At the PBEsol level, B2NSb (I-42d) shows a formation energy of 0.30 eV per atom.
According to r2SCAN-L, NbAgCu4 (F-43m) has a formation energy of 0.11 eV per atom.
According to MS-B86bl, Ti2AlN (R-3m) has a formation energy of -1.08 eV per atom.
At the r2SCAN level, Sr2ZnO2Cl2 (C2/m) shows a formation energy of -2.55 eV per atom.
At the PET-OMat-S+D3(BJ) (machine-learned potential) level, NaBeAs (P-6m2) shows a formation energy of -0.35 eV per atom.
At the HSE06 level, Cs2TeN2 (R-3m) shows a formation energy of -0.68 eV per atom.
At the LDA level, zircon-type LuVO4 shows a formation energy of -3.34 eV per atom.
At the optB88-vdW level, Lu2Zr2O7 pyrochlore (remark: doubtful: it includes the strain energy of another functional's geometry) shows a formation energy of -3.56 eV per atom.
According to RPA@r2SCAN, TaRhNiAu (I-4m2) has a formation energy of -0.32 eV per atom.
At the PBEsol level, AlB2P2Sb (P3m1) shows a formation energy of 0.01 eV per atom.
According to LDA, GaAlPN (P3m1) (remark: doubtful: it includes the strain energy of another functional's geometry) has a formation energy of -0.58 eV per atom.
According to r2SCAN+rVV10, BaSr2O3 (Immm) has a formation energy of -2.95 eV per atom.